DFT results

When largely disordered HfPt on amorphous Al2O3 with 2 O/nm² between them is calculated with DFT-r2SCAN (remark: a learned potential made the glass), the work function of the parted electrode is 3.776 eV and the unrelaxed work of separation is 3.801 J/m².